First-principles data

* bare W(110) versus amorphous HfO2 with 6.7 OH per nm², initial uptake of tetrakis(dimethylamido)hafnium after the inhibitor pyrrole (100 Pa; a layer with a one-molecule gap in each cell wherever it stays), precursor at 10 Pa: transition-state theory on optB88-vdW//r2SCAN+rVV10 (no better than guessing on published processes) (remark: r2SCAN+rVV10 missed its lab check on sticking probabilities; first steps on ideal surfaces, not a film's selectivity; one patch of a glass that a learned potential made; this approach missed its lab check on selectivity; uptake on HfO2 is rough; uptake on W(110) may be too low) log10 uptake rate on W(110) minus log10 uptake rate on HfO<sub>2</sub> at 150 °C -0.2